| Crystal | Case | Functional | Remark | ⁷⁵As nuclear quadrupole coupling constant [MHz] | Site spin magnetisation (Voronoi-cell integration) [electrons] |
|---|---|---|---|---|---|
| cubic GaAs | Si_As-Ga_As associate, charge +1, spin 1, about Cs symmetry, nucleus: As with 4 Ga at 2.43 to 2.47 Å, 4.03 Å from the atom with the most spin, mean of 2 alike | DD-PBE0 on HSE06 geometries | the ground state is unsure | 17.8 | 0.052 |